GeSi2 [C2/c] / HSE06@PBE / theoretical smallest direct gap 1.038 eV
TaPbSe2 [P-6m2] / PET-OMAD-S (machine-learned potential) / formation energy -0.69 eV/atom